Simulation summary

amorphous In-Ga oxide (In:Ga = 2:1), In atom (bonded to 6 O at 2.12 to 2.32 Å), defect-free, quenched sample 7 / r²SCAN (remark: such values missed their lab check, which had only other elements; a learned potential made the glass; the sign means little, as η is near 1) / quadrupole coupling C_Q of ¹¹⁵In: -188 MHz / field-gradient asymmetry η: 0.93
hexagonal BN, Be(B)–Si(B) pair, at the measured lattice, charge +1, spin 1/2, about C1 symmetry, nucleus: Si with 4 N at 1.63 to 1.99 Å, part of the defect, 4.06 Å from the atom with the most spin / HSE (remark: the isotropic part lacks core polarization) / principal ²⁹Si hyperfine value (smallest in size): 1.41 MHz / principal ²⁹Si hyperfine value (middle in size): 1.90 MHz / principal ²⁹Si hyperfine value (largest in size): 2.13 MHz
cyclo[C(CHO)CHCHCHCH] adsorbed on Rh(100) / rev-vdW-DF2 (remark: this method missed its lab check) / formation energy (against H2O(g), CH4(g) and H2(g)): 4.66 eV
interstitial H near the pseudomorphic Al0.5Ga0.5N/GaN(0001) interface, 6.3 Å into the Al0.5Ga0.5N from interface 1, the Ga face, (0001), of GaN against Al0.5Ga0.5N, bonded to 1 Ga + 1 N at charge +1, bonded to 1 Al + 2 Ga at charge -1, Fermi level at the VBM of GaN, against H2 molecules / r²SCAN (remark: one site in one model; the H stays a proton, with its electrons on the stack's own atoms; not checked against measurements) / formation energy (charge 0): 2.91 eV
AlN, Y(Al)–Y(Al) pair, charge -1, spin 1/2, about Cs symmetry, nucleus: Al with 4 N at 1.86 to 1.94 Å, 3.08 Å from the atom with the most spin / HSE (remark: the sign means little, as η is near 1) / quadrupole coupling eQVzz/h of ²⁷Al: -4.25 MHz / field-gradient asymmetry η: 0.92
the aqueous oxidation of the Si-H bond of SiH2(NH2)-H (a cluster model of hydrogen-rich nitride or polysilazane) by H2O2, 3 further explicit waters, etchant at 1 mol/L, multistep oxidation / ωB97M-V/SMD//B3LYP-D4 (remark: this method missed its lab check; probably overstates the barrier, as another protonated group would leave first; probably too high, as this functional overestimates saddles with a long O-O bond) / Gibbs energy barrier at 25 °C (largest rise from the reactants or any minimum reached first): 97.8 kJ/mol / log10 of the Eyring rate per bond in s⁻¹ (25 °C, 1 mol/L of etchant): -4.3 / log10 of the second-order Eyring rate constant per bond in L mol⁻¹ s⁻¹ (25 °C, dilute limit): -0.7
ZrSiO4 in I41/amd, N on O's site next to P on Si's site, charge -1, spin 1/2, about C1 symmetry, nucleus: O with 1 Si at 1.61 Å and 2 Zr at 2.19 to 2.22 Å, 2.22 Å from the atom with the most spin / PBEsol on HSE06 geometries (remark: this charge is never the stable one; the sign means little, as η is near 1) / quadrupole coupling eQVzz/h of ¹⁷O: -2.45 MHz
non-crystalline Ga-Zn oxide of metal composition Ga:Zn = 1:1, O atom (bonded to 1 Ga and 2 Zn; 3.57 Å from the defect) at an O vacancy (charge +2; the missing O was bonded to 3 Ga; nearest metals Ga at 1.8 Å, Ga at 1.8 Å, Ga at 2.3 Å, Zn at 3.3 Å and Zn at 3.4 Å) / HSE06 on r2SCAN geometries (remark: such values missed their lab check; a learned potential made the glass; includes a lasting rearrangement of the glass) / quadrupole coupling C_Q of ¹⁷O: 4.41 MHz
β-Si3N4(0001) with 6.0 NH2 and 6.0 NH per nm², N atom (in a molecule with no bond to the surface; bonded to 2 C and Ta; N-C 1.45 Å, N-Ta 2.04 Å; one of 4 alike) of intact adsorbed Ta(NMe2)5, coverage 0.67 per nm² / r2SCAN on r2SCAN+rVV10 geometries / Bader charge of N (ground state): -1.28 e / Bader charge of N (with the core hole, counting its charge): -1.19 e / adsorbate's gain of Bader electrons with the core hole (which overstates the charge transfer): 0.06 / range of the initial-state N 1s shifts over the like atoms (highest less lowest): 0.09 eV
diffusion of W along the Mo(110)–β-Si3N4(0001) coincidence boundary, matched at 15:2 surface cells, rotated by 19.5°, Si3N4 strained by 3.6% and 1.5% / RPBE (remark: the same calculation in r2SCAN missed its lab check; an idealized interface) / migration barrier of the pair of substitutional W and a vacancy on Mo sites (along [-111]): 2.89 eV / migration barrier of the pair of substitutional W and a vacancy on Mo sites (along [1-12]): 2.89 eV / migration barrier of the W interstitial or interstitialcy (along [-111]): 4.06 eV / migration barrier of the W interstitial or interstitialcy (along [1-12]): 4.06 eV
bilayer of SnSSe (S-Sn-Se from the bottom) in AbC CaB stacking, sites lettered from the bottom, anions in capitals / DFT-LDA (remark: not checked against measurements) / energy relative to AbC AbC stacking: 92.63 meV per unit cell / interlayer spacing between the facing atomic planes: 3.648 Å / electrostatic potential step (vacuum above minus below): 584.7 mV
reaction Ir(acac)(CO)2(g) + 27/2 O3(g) → Ir(s) + 7 CO2(g) + 27/2 O2(g) + 7/2 H2O(g), acac: acetylacetonate / RPBE//rev-vdW-DF2 (remark: this method missed its lab check, putting depositions too far uphill) / electronic reaction energy: -48.09 eV / reaction free energy with each gas at 1 bar (200 °C): -54.25 eV / reaction free energy with each gas at 1 bar (300 °C): -55.56 eV / reaction free energy with each gas at 1 bar (400 °C): -56.85 eV
non-crystalline In-Ga oxide of metal composition In:Ga = 1:5, O atom (bonded to 1 In and 2 Ga; 2.66 Å from the defect) at an O vacancy holding one H (charge +1; as H on metal; the missing O was bonded to 3 Ga; nearest metals Ga at 1.9 Å, Ga at 2.2 Å, Ga at 2.5 Å, Ga at 3.4 Å and Ga at 3.4 Å) / r²SCAN (remark: such values missed their lab check; a learned potential made the glass; includes a lasting rearrangement of the glass) / quadrupole coupling C_Q of ¹⁷O: 5.20 MHz / field-gradient asymmetry η: 0.75
Si0.5Ge0.5(100) with Si–OH and Ge–H on every dimer, alternating sides along the dimer row, C atom (in C2H4; bonded to 2 H and C, and to Ge of the surface) of reacted C2H4 (inserted into a surface Ge-Si bond), coverage 0.82 per nm² / r2SCAN on r2SCAN+rVV10 geometries (remark: one random arrangement of the alloy; other products may be lower) / Bader charge of C (ground state): -0.29 e / Bader charge of C (with the core hole, counting its charge): -1.16 e / adsorbate's gain of Bader electrons with the core hole (which overstates the charge transfer): 0.55
bare Co(0001), ordered monolayer of the alcohol C18H38O (R-OH → RO* + ½ H2, R = octadecyl), 3.81 molecules per nm², 1 per cell / r2SCAN+rVV10 on rev-vdW-DF2 geometries (remark: not checked against measurements) / reaction energy per molecule (from the uncoated surface and the gas, negative if favourable): -2.48 eV / work function of the uncoated surface: 5.11 eV
thermal ALD of TiSi2 on Si/Ti-terminated C54-TiSi2(131) (axes a < b < c) from Ti(CH3)Cl3, then SiH3Cl, doses: 10 Pa for 2 s then 100 Pa for 10 s, with 5 s purges / a mean-field microkinetic model on RPBE//rev-vdW-DF2 (worse than guessing on published processes) (remark: this model missed its lab check; growth from the precursor alone may be false; the model has no sink for the precursor's carbon, so any that stays limits growth; saturation is unsure, as dense layers rebuild the surface; no growth of TiSi2, with solid C favoured; that may be false, as this functional puts deposition too far uphill) / net Si growth per cycle (400 °C): 0.00 atoms/nm² / net Ti growth per cycle (400 °C): 0.00 atoms/nm²